First-principles data

amorphous SiO2 with 4.1 OH per nm², H2 adsorbed on a full inhibitor layer of benzotriazole (bound by benzotriazole + OH* → C6H4N3* + H2O; 2.1 per nm²), 1.45 nm² cell by transition-state theory on HSE06-D3(BJ)//r²SCAN+rVV10 (remark: r2SCAN+rVV10 missed its lab check on layers' densities and losses; one patch of a glass that a learned potential made; the slab has a lower form) => 150 °C rate constant for desorption as the intact molecule, as log10(k/s⁻¹) 12.1, 250 °C rate constant for desorption as the intact molecule, as log10(k/s⁻¹) 12.1, 350 °C rate constant for desorption as the intact molecule, as log10(k/s⁻¹) 12.1, 450 °C rate constant for desorption as the intact molecule, as log10(k/s⁻¹) 12.1
silicon (100) surface, 2×1 dimer reconstruction, with one chlorine atom on each dimer atom, BCl3 adsorbed, lateral cell area: 1.18 nm² by transition-state theory on optB88-vdW//r²SCAN+rVV10 (remark: not checked against measurements) => 150 °C rate constant for desorption as the intact molecule, as log10(k/s⁻¹) 12.5
amorphous InGaZnO4 with 6.9 OH/nm², tetrakis(dimethylamido)hafnium adsorbed on a full inhibitor layer of butanethiol (bound by BuSH + OH* → C4H9S* + H2O; 5.2 per nm²), less one molecule per cell,, lateral cell area: 1.16 nm² by transition-state theory on optB88-vdW//r²SCAN+rVV10 (remark: not checked against measurements; one patch of a glass that a learned potential made; the slab has a lower form; with estimated vibrations) => 150 °C rate constant for desorption as the intact molecule, as log10(k/s⁻¹) 9.7, 250 °C rate constant for desorption as the intact molecule, as log10(k/s⁻¹) 11.5, 350 °C rate constant for desorption as the intact molecule, as log10(k/s⁻¹) 12.7
a-Si3N4 with 4.3 NH2/nm² and 4.3 NH/nm², Mo(CO)6 adsorbed on a full inhibitor layer of acetylacetone (enol) (bound by Hacac + NH2* → C5H7O2* + NH3; 3.4 per nm²), lateral cell area: 1.16 nm² by transition-state theory on rev-vdW-DF2//r²SCAN+rVV10 (remark: not checked against measurements; one patch of a glass that a learned potential made; the slab has a lower form; with estimated vibrations) => 150 °C rate constant for desorption as the intact molecule, as log10(k/s⁻¹) 12.7
hydroxylated m-ZrO2(-111) with 4.5 bridging OH/nm², tetrakis(dimethylamido)zirconium adsorbed on a full inhibitor layer of (dimethylamino)trimethylsilane (bound by SiMe3(NMe2) + H* → SiC3H9* + C2H7N; 3.0 per nm²), lateral cell area: 1.33 nm² by transition-state theory on HSE06-D3(BJ)//r²SCAN+rVV10 (remark: not checked against measurements; with estimated vibrations) => 150 °C rate constant for desorption as the intact molecule, as log10(k/s⁻¹) 10.8, 250 °C rate constant for desorption as the intact molecule, as log10(k/s⁻¹) 12.4
amorphous HfO2 with 6.7 OH/nm², (cyclopentadienyl)tris(dimethylamido)hafnium adsorbed on a full inhibitor layer of isopropanol (bound by iPrOH + OH* → C3H7O* + H2O; 5.0 per nm²), less one molecule per cell,, lateral cell area: 1.19 nm² by transition-state theory on optB88-vdW//r²SCAN+rVV10 (remark: not checked against measurements; one patch of a glass that a learned potential made; with estimated vibrations) => 150 °C rate constant for desorption as the intact molecule, as log10(k/s⁻¹) 9.1, 250 °C rate constant for desorption as the intact molecule, as log10(k/s⁻¹) 11.0, 350 °C rate constant for desorption as the intact molecule, as log10(k/s⁻¹) 12.3
bare Ru(0001), HfCl4 adsorbed on a full inhibitor layer of hexafluoroacetylacetone (enol) (bound by Hhfac → C5HO2F6* + ½ H2; 2.5 per nm²), 1.57 nm² cell by transition-state theory on r²SCAN+rVV10 (remark: not checked against measurements; with estimated vibrations) => 150 °C rate constant for desorption as the intact molecule, as log10(k/s⁻¹) 12.8
bare Co(0001), bis(ethylcyclopentadienyl)ruthenium adsorbed on a full inhibitor layer of ethanol (bound by EtOH → C2H5O* + ½ H2; 5.4 per nm²), 1.47 nm² cell by transition-state theory on r²SCAN+rVV10 (remark: not checked against measurements; with estimated vibrations) => 150 °C rate constant for desorption as the intact molecule, as log10(k/s⁻¹) 12.0